First-principles data

r2SCAN+rVV10 gives Zr18Mo6PdRh11 (space group P-31m) a DOS near EF (about ±0.4 eV) of 0.547 states/eV per atom.